DFT results

compound  space group  case  functional  calculated min. direct gap [eV]
Re3S4Cl  P-1  -1.5% biaxial strain in the (001) plane  PBE0@PBE  2.542